K2Li2SeTe (P4mm), +2.4% uniaxial strain along [110], other dimensions held by HISS => calculated band gap 3.53 eV
Rb2AuCl (Cmcm, #63) by TM (remark: doubtful: the gap is so narrow that the bands may be inverted) => hole mass (harmonic mean over directions) 0.712 m_e
TaTi2N3 (P63mc, #186), with the lattice vectors of TaW2N3 by PBEsol+DMFT => largest lasting moment of a d shell in the paramagnet 0.207 μB, largest instantaneous moment of a d shell 1.404 μB, mass enhancement of the quasiparticles 1.212
BaPdGe3 (I4mm), at 2 GPa by DFT (r2SCAN) => density of states within about 0.2 eV of the Fermi level 0.373 states/eV per atom
Au2AgIn2Sn (P-4m2, #115) by PET-OMat-S (machine-learned potential) => formation energy -0.17 eV per atom
YAgP (P-6m2, #187) by optPBE-vdW (remark: without LO-TO splitting) => highest zone-center phonon 290 cm⁻¹
CsKCa2As2 (P4mm, #99) by DFT (r2SCAN) => hole mass (harmonic mean over directions) 0.865 m_e
gamma-germanium(IV) nitride (Fd-3m, #227), uniaxial strain ∥ [111]: +3%, transverse dimensions constant by DFT (r2SCAN) => energy relative to the unstrained cell 15.12 meV/atom, uniaxial stress, positive in tension 15.87 GPa
LiLaAg2 (R-3m, #166) by DFT (PBEsol) => lowest optical phonon at the zone centre (negative if imaginary) 94.29 cm⁻¹
RbFeO6Cl (P312, #149) by PBEsol+U+SOC (remark: doubtful: the run may have ended in a false, metastable or unconverged electronic or spin state) => calculated band gap 0.67 eV
Ti4CN2 (I-4m2, #119) by PET-MAD-S 1.6 (machine-learned potential) => lowest optical phonon at the zone centre (negative if imaginary) 232.9 cm⁻¹
Co2NiAl (P4/mmm, #123), at 6 gigapascals by BEEF-vdW => density of states within about 0.2 eV of the Fermi level 1.158 states/eV per atom, mean Fermi velocity 1.857 10⁵ m/s, spin polarisation near the Fermi level -78.27 %, largest spin moment on one atom 1.378 μB
CsCdAs (C2/m, #12) by DFT (PBEsol) => lowest optical phonon at the zone centre (negative if imaginary) 26.21 cm⁻¹
Sr2Zn2In2Cd3Ga (C2, #5) by PET-OMat-S (machine-learned potential) (remark: doubtful: it relaxed to a cell whose proportions differ from the given one's by over 8%) => formation energy -0.28 eV per atom
NbMoSeTe3 (P3m1, #156) by r2SCAN+rVV10 => spin polarisation near the Fermi level -43.56 %, largest spin moment on one atom 0.575 μB
Hf2NbTiN4 (Pmm2, #25) by SevenNet-0 (machine-learned potential) => lowest optical phonon at the zone centre (negative if imaginary) -121.5 cm⁻¹
Ba2N (P4/nmm), on the lattice of Ba2O by DFT (PBEsol) (remark: doubtful) => mean distance to the nearest neighbour 2.420 Å, mean distance from the N site to its 5 nearest neighbours 2.639 Å
MgPb2SnTe3S (Pm, #6) by r2SCAN+rVV10 => volume 30.5 Å³ per atom
TiCu (Pmmm, #47), with the lattice vectors of TiIr by optB88-vdW => magnetic moment 0.49 μB per atom
B19 WIr, biaxial ε_∥ = -1.5%, (100) plane by hybrid DFT (HSE06) => density of states within about 0.2 eV of the Fermi level 0.471 states/eV per atom, mean Fermi velocity 6.706 10⁵ m/s, energy relative to the unstrained cell 15.86 meV/atom, mean in-plane stress, positive in tension -12.09 GPa
Mg2Al2S2Se3 (P-3m1, #164), -1.5% axial strain in the [1-100] direction by GLLB-SC => calculated smallest direct gap 3.204 eV
PtPb3SeTe3 (R3m, #160) by SevenNet-l3i5 (machine-learned potential) (remark: doubtful: it relaxed to a cell whose proportions differ from the given one's by over 8%) => formation energy -0.37 eV per atom
Cd3PCl3 (Pm, #6) by DFT (r2SCAN) => hole mass (harmonic mean over directions) 0.383 m_e
BaAu3Si (R3m, #160) by PET-MAD-S 1.6 (machine-learned potential) (remark: without LO-TO splitting) => highest zone-center phonon 298 cm⁻¹